Calculated properties

Task: estimate the PBEsol ΔSCF on HSE06 geometries result for an O atom (bonded to 1 Ga at 1.99 Å, 2 Zn at 2.03 to 2.04 Å and 1 Sn at 2.17 Å; bonded to the added Sn; 2.4 Å into the amorphous InGaZnO4 from the interface) at Sn on Ga's site with added H (charge +2; 2.0 Å into the amorphous InGaZnO4 from the interface) in a stack of non-crystalline Al2O3 layer over a non-crystalline InGaZnO4 underlayer (remark: atoms' shifts narrowly missed their lab check; one small model of the interface; includes a wider rearrangement of the stack).
Answer: ΔBE (O 1s, same atom, with defect minus without) 0.67 eV, initial-state O 1s binding energy shift relative to the same atom in the defect-free structure 0.75 eV and final-state contribution to the O 1s core-level shift relative to the same atom without the defect -0.08 eV

Task: estimate the HISS result for La on Hf's site in HfZrO4 [Pc] (net spin 3 μB at charge +2 and 2 μB at charge +1) (remark: the same atoms are lower as another defect; the spin is unsure; such values missed their lab check).
Answer: vertical photoluminescence energy for electron capture at charge +2 4.16 eV

Task: estimate the PBEsol ΔSCF on r²SCAN+rVV10 geometries result for a C atom (bonded to 2 H and C, and to Pt of the surface; one of 2 alike) of intact adsorbed C2H4 on adsorbate-free Pt (111) facet (0.94 nm⁻² coverage).
Answer: C 1s binding energy (referenced to the Fermi level, calibrated to one measured line) 283.40 eV

Q: What does RPBE give for CdTe [F-43m] (one-dimensional strain normal to (110), laterally clamped)?
A: The true stress at 1.2% tensile strain is 0.59 GPa, the true stress at 3% tensile strain is 1.41 GPa, the true stress at 6% tensile strain is 2.60 GPa, the true stress at 9% tensile strain is 3.53 GPa, the true stress at 12% tensile strain is 4.19 GPa and the true stress at 15% tensile strain is 4.59 GPa.

Q: What does HSE06 give for the Ga-Ga pair (Ga_{As}–Ga_{As}) in zincblende GaAs [F-43m] (charge +1, spin 1/2, about Cs symmetry, nucleus: Ga with 2 As at 2.42 Å and 2 Ga at 2.43 to 2.63 Å, 2.63 Å from the atom with the most spin) (remark: the ground state is unsure; the isotropic part lacks core polarization)?
A: The gallium-69 hyperfine parameter along the principal axis of weakest coupling is -44.9 MHz, the ⁶⁹Ga principal hyperfine coupling constant (second largest in magnitude) is -49.5 MHz and the principal value of A(⁶⁹Ga) with the greatest magnitude is -54.2 MHz.

Q: What does G0W0@ωB97X-D3(BJ)//ωB97X-D3(BJ) give for gaseous Zr(vinyl)4 (name: tetravinylzirconium) (remark: not checked against measurements)?
A: The IE of occupied level 7, numbered from the top with degenerate levels merged is 13.9 eV, the IE of occupied level 8, numbered from the top with degenerate levels merged is 15.5 eV, the IE of occupied level 9, numbered from the top with degenerate levels merged is 18.3 eV, the IE of occupied level 10, numbered from the top with degenerate levels merged is 18.5 eV, the IE of occupied level 11, numbered from the top with degenerate levels merged is 23.8 eV and the IE of occupied level 12, numbered from the top with degenerate levels merged is 36.2 eV.

Q: What does transition-state theory with Eckart tunneling on ωB97M-V//ωB97X-D3(BJ) give for the gas-phase silylation Mo(CH2CHCH2)Cp(CO)2 + Si2Cl6 → Mo(SiCl3)Cp(CO)2 + SiCl3CH2CHCH2 (remark: not checked against measurements)?
A: The log10 rate constant (cm3 molecule-1 s-1, 100 °C, high-P limit) is -39.0, the log10 rate constant (cm3 molecule-1 s-1, 200 °C, high-P limit) is -34.2, the log10 rate constant (cm3 molecule-1 s-1, 300 °C, high-P limit) is -31.1 and the log10 rate constant (cm3 molecule-1 s-1, 400 °C, high-P limit) is -28.9.

Q: What does r²SCAN+rVV10 give for a short-circuited W(110)/Hf0.5Zr0.5O2(001)/W(110) capacitor with a polar Pca2_1 film (8 cation planes thick, ordered alloy, bcc W strained to fit the film, single domain, polarization counted from cubic fluorite, with Sn in place of all the outermost cations at its top interface, at the bottom electrode) (remark: this method missed its lab check; an interface reacted; includes any change in the interface's bonding)?
A: The electron barrier change ΔΦ_n upon polarization switching (away from the electrode minus toward it) is -0.29 eV and the effective screening length is -0.022 Å.

Task: estimate the r²SCAN result for an O atom (bonded to 2 Ga and 1 Zn; 3.02 Å from the defect) at interstitial H (charge -1; as H on metal; nearest metals In at 1.7 Å, Ga at 1.8 Å, Ga at 2.5 Å, Zn at 3.1 Å and Ga at 3.4 Å) in amorphous In-Ga-Zn-O (In:Ga:Zn = 1:2:1) (remark: such values missed their lab check; a learned potential made the glass; usually not the lowest form at this charge; includes a lasting rearrangement of the glass).
Answer: NQCC C_Q for ¹⁷O 5.47 MHz and asymmetry parameter of the nuclear quadrupole interaction 0.40

Q: What does PBEsol ΔSCF on r²SCAN+rVV10 geometries give for an N atom (bonded to C and W, and to Cu of the surface) of intact adsorbed W(NtBu)2(NMe2)2 on bare Cu(111) (coverage 0.67 per nm²) (remark: not checked against measurements)?
A: The core-level N 1s binding-energy shift (relative to N bonded to C and W in gaseous W(NtBu)2(NMe2)2, after adding the adsorbate-free surface's work function) is 0.41 eV.

Q: What does ωB97X-D3(BJ) give for the gas-phase protolysis TaH3Cp2 + CH3CH2OH → TaH2(CH3CH2O)Cp2 + H2?
A: The r(Ta–H) of the reacting bond in the first reactant is 1.77 Å, the MBO of the reacting Ta–H bond in reactant 1 is 0.92, the Hirshfeld charge of Ta in the first reactant is 0.25 e, the second reactant's reacting H–O bond length is 0.96 Å and the Mayer bond order in reactant 2 of the H–O bond involved in the reaction is 0.98.

Task: estimate the harmonic transition-state theory on RPBE//rev-vdW-DF2 result for MoF5* → MoF4* + F* on Mo-precovered, Si-terminated tetragonal MoSi2(112) (19.4 Mo/nm²) (periodic surface cell of 1.24 square nanometres) (remark: the surface itself rearranges; an adsorbed state may be short-lived; it may split as it lands; the barrier may be far too high, as the top wasn't joined to the reactant; no saddle, as the path falls straight to the products; may be too fast, as any rise to the separated fragments isn't counted; further bonds break past the saddle).
Answer: log10(k_f/s⁻¹) at 200 °C 6.1, log10(k_f/s⁻¹) at 300 °C 7.4 and log10(k_f/s⁻¹) at 400 °C 8.3

Q: What does HISS give for substitutional N on an O site with added H near the amorphous Al2O3/amorphous In3GaZn2O8 interface (a-In3GaZn2O8 side of interface 1, d = 6.9 Å) (remark: one site in one model; a metastable level in HSE06; the glass itself may hold the carrier; includes a wider rearrangement of the stack; an unsure charge correction; its depth differs with its charge; the same calculation in HSE06 missed its lab check)?
A: The defect level (+5/+4) above E_V of a-In3GaZn2O8 is 2.92 eV.

Task: estimate the rev-vdW-DF2//r²SCAN+rVV10 result for the etch step *Al + *NH2 + HCl(g) → *Al-Cl + NH3(g) (HCl turning NH2 into NH3; once the site has reacted with 1 HCl) on (10-10) surface of AlN with one NH2 bonded to each outermost aluminum atom and one H to each outermost nitrogen atom (lateral cell size: 0.93 nm²) (remark: not checked against measurements; other bonds change too).
Answer: rxn energy (sep. reactants → sep. products, best site found) -0.19 eV

Task: estimate the HSE06 on r²SCAN geometries result for heavily oxygen-doped BAs (F-43m, 1.1×10²¹ dopant atoms/cm³ on 3.12% of the arsenic sites) (periodically repeated neutral impurities of C_2v symmetry, r2SCAN lattice of the pure host, spin-orbit coupling not included) (remark: not checked against measurements; another form is close in energy, and other methods may prefer it).
Answer: calculated second-lowest majority-spin in-gap impurity band, mean energy above the VBM 1.21 eV, calculated bottom of the second-lowest majority-spin impurity band in the gap above the valence band edge 1.06 eV, calculated top of the second-lowest majority-spin impurity band in the gap above the valence band edge 1.45 eV, filling of the second-lowest majority-spin dopant-induced band in the gap 0.0 %, on-site O contribution to the second-lowest majority-channel impurity band in the forbidden gap 4 % and 2nd-lowest majority-spin in-gap IB weight on O's neighbors 53 %

Q: What does RPBE give for TiB2 [P6/mmm] (AlB2-type structure, in tension along [0001], other stresses relaxed)?
A: The true stress at 1% tensile strain is 3.99 GPa, the true stress at 2.5% tensile strain is 9.69 GPa, the true stress at 5% tensile strain is 18.5 GPa, the true stress at 7.5% tensile strain is 26.3 GPa, the true stress at 10% tensile strain is 33.1 GPa and the true stress at 12.5% tensile strain is 39.0 GPa.

Q: What does HSE06 give for V_Ga near the interface of pseudomorphic Al0.25Ga0.75N on GaN(0001) (4.2 Å into the Al0.25Ga0.75N from interface 1, the Ga face, (0001), of GaN against Al0.25Ga0.75N) (remark: one site in one model; shallow levels aren't counted; the defect moves or rebonds away from this site)?
A: The energetically favoured charge state with E_F at the top of the GaN valence band is 4 e and the equilibrium charge state with E_F at the conduction band edge of GaN is -3 e.

Task: estimate the r²SCAN ΔSCF on r²SCAN+rVV10 geometries result for an O atom (bonded to O, and to 2 Hf of the surface) of intact adsorbed O3 on bare m-HfO2(001) surface (0.95 nm⁻² coverage) (remark: its lab check passed, but had no case like this; the surface is metastable, as it has a lower form; at best metastable, as a reacted form is lower; a bond of the surface opens; less sure, as electrons probably drifted into a level that the hole pulls down).
Answer: O 1s core-level binding energy (CLBE, from the surface's pre-adsorption vacuum level, aligned to one measured peak) 537.47 eV, O 1s relative binding energy (substrate line set to zero) 1.43 eV and O 1s XPS shift due to final-state effects, measured from the substrate's own peak -0.05 eV

Q: What does r²SCAN give for an In atom (bonded to 5 O; 3.49 Å from the defect) at an O vacancy with one H 2.8 Å away (charge -1; as H on metal; the missing O was bonded to 2 In and 1 Zn; the metals nearest to the vacant site are In at 1.8 Å, Zn at 1.9 Å, In at 2.5 Å, Zn at 2.7 Å and In at 3.6 Å) in indium zinc oxide (amorphous, 5 In per 1 Zn) (remark: such values missed their lab check, which had only other elements; a learned potential made the glass; it may ionize in a larger cell; metals trap two of the electrons, and in HSE06 such forms are almost never as stable as charge +1)?
A: The ¹¹⁵In C_Q is -128 MHz and the asymmetry parameter of the nuclear quadrupole interaction is 0.71.

Task: estimate the r²SCAN+rVV10 on r²SCAN geometries result for one impact of a neutral 50 eV Ar atom on uncovered Mo(110) substrate (impinging along the normal, 0.1 Å off the middle of the widest gap between top atoms, lateral distances 1.56 Å and 1.72 Å to two Mo atoms at the top, 0 K slab, when the force on the projectile peaks) (remark: not checked against measurements; one trajectory, not a mean).
Answer: E_pot relative to the resting slab plus the isolated projectile 28.13 eV

Q: What does RPBE on rescaled r²SCAN geometries give for a freestanding 0.98-nm-thick (100)-oriented thin film of Nb3Al [Pm-3n] (7 atomic planes, top and bottom surfaces both Al/Nb-terminated, 300 K, in-plane transport along the more conductive <100> direction) (remark: not checked against measurements; functionals differ widely on its moments)?
A: The ballistic conductance divided by width (G_b/W) is 5.51 G₀/nm, the ballistic conductance per unit area is 0.434 ×10¹⁵ S/m², the conductance per unit cross section relative to bulk in the ballistic limit is 0.452, the bulk-normalized conductivity (CRTA, same τ as bulk) is 0.305 and the majority-spin ballistic conductance fraction G_maj/(G_maj + G_min) is 51 %.

Task: estimate the optB88-vdW//rev-vdW-DF2 result for Co(CO)4* → Co(CO)3* + CO* on the (100) face of CoSi, Co/Si-terminated, with 6.8 Cl nm⁻² preadsorbed (periodic surface cell of 1.17 square nanometres) (remark: the same calculation in rev-vdW-DF2 missed its lab check on clean surfaces' barriers; the surface itself rearranges; the layer rearranges into a higher form than its reference, and a lower one may exist; the clean surface's value is doubtful).
Answer: change in transition-state energy from the clean surface, with both energies relative to the gas 0.93 eV

Q: What does HSE06 give for F on O's site next to N on O's site in hexagonal La2O3 [P-3m1] (charge -1, spin 1/2, on the O site with 6 La at a mean 2.73 Å and the O site with 4 La at a mean 2.39 Å, about Cs symmetry, nucleus: La with 1 N at 2.30 Å and 6 O at 2.38 to 2.83 Å, 6.69 Å from the atom with the most spin) (remark: this charge is never the stable one; the defect's images may have set the spin's place)?
A: The Voronoi spin population of the atom is 0.011 electrons, the local s-channel spin population (PAW-sphere projection) is 0.001 electrons, the d-projected spin magnetization within the atom's PAW sphere is 0.007 electrons and the f-orbital spin population in the atom's PAW sphere is 0.003 electrons.

Task: estimate the HSE06 result for the C-N pair (C_{B}–N_{B}) in hexagonal BN (at the measured lattice, charge 0, spin 1/2, about C1 symmetry, nucleus: N with 2 N at 1.40 to 1.41 Å, part of the defect and with the most spin).
Answer: a_iso(¹⁴N) 42.6 MHz, dipolar hyperfine coupling T of ¹⁴N (A∥ = A_iso + 2T) 40.8 MHz, ¹⁴N quadrupole coupling constant e²qQ/h 4.51 MHz, nuclear quadrupole coupling asymmetry η 0.36, Voronoi spin population of the atom 0.669 electrons and local s-channel spin population (PAW-sphere projection) 0.023 electrons